Relaxed structures from a DFT study of the reaction SiH2I2* → SiH2I* + I* on Si-terminated Mo3Si(110) precovered with 3.0 CO per nm²

They can include metastable forms and reference structures, such as a clean host or a free molecule. Learned potentials proposed many of the starting structures, and made any amorphous part.

A slab (C4Mo48O4Si24), relaxed in rev-vdW-DF2 with the first 32 atoms held:
80
Lattice="11.9807 0 0 -3.9936 11.2955 0 0 0 22.5" pbc="T T F"
Si 5.99 0 6
Si 9.984 1.412 6
Si 1.997 2.824 6
Si 5.99 4.236 6
Si -1.997 5.648 6
Si 1.997 7.06 6
Si 5.99 8.472 6
Si -1.997 9.884 6
Mo 0.499 0.706 6.865
Mo 3.494 0.706 6.865
Mo -0.499 3.53 6.865
Mo 8.486 3.53 6.865
Mo 4.493 6.354 6.865
Mo 7.488 6.354 6.865
Mo 0.499 9.178 6.865
Mo 3.494 9.178 6.865
Mo 7.987 0.706 7.729
Mo 5.99 2.118 7.729
Mo 3.994 3.53 7.729
Mo 1.997 4.942 7.729
Mo 0 6.354 7.729
Mo -1.997 7.766 7.729
Mo 7.987 9.178 7.729
Mo 5.99 10.589 7.729
Mo 1.498 2.118 8.594
Mo 10.483 2.118 8.594
Mo 6.489 4.942 8.594
Mo 9.485 4.942 8.594
Mo 2.496 7.766 8.594
Mo 5.491 7.766 8.594
Mo -1.498 10.589 8.594
Mo 1.498 10.589 8.594
Si 0.012 0.002 9.425
Si 3.984 1.417 9.437
Si 7.983 2.838 9.429
Si 0.002 4.227 9.438
Si 3.992 5.657 9.438
Si 7.99 7.046 9.429
Si 0.009 8.467 9.437
Si 3.981 9.882 9.425
Mo 9.419 0.614 10.312
Mo 6.516 0.816 10.317
Mo 5.394 3.481 10.313
Mo 2.536 3.606 10.32
Mo 1.456 6.279 10.32
Mo -1.402 6.403 10.313
Mo -2.523 9.068 10.316
Mo 6.555 9.27 10.312
Mo 9.974 3.509 11.149
Mo 5.999 6.375 11.149
Mo 0 10.59 11.147
Mo 1.987 0.686 11.16
Mo -0.018 2.088 11.152
Mo 7.986 4.942 11.158
Mo 4.011 7.796 11.151
Mo 2.006 9.198 11.16
Mo 7.548 2.212 12.069
Mo 8.425 7.673 12.069
Mo 4.448 10.54 12.115
Mo 7.531 10.64 12.115
Mo 0.4 4.795 12.238
Mo 3.591 5.09 12.238
Mo 4.392 1.985 12.263
Mo -0.401 7.9 12.263
Si 6.043 0.061 12.684
Si 9.935 1.343 12.688
Si 2.036 2.881 12.662
Si 5.944 4.154 12.662
Si -1.953 5.731 12.662
Si 1.956 7.005 12.662
Si 6.038 8.541 12.688
Si -2.051 9.824 12.683
C 4.481 1.956 14.287
C 0.371 4.809 14.261
C 3.601 5.083 14.262
C -0.499 7.94 14.286
O 4.505 1.924 15.441
O 0.344 4.806 15.417
O 3.616 5.089 15.417
O -0.528 7.979 15.44
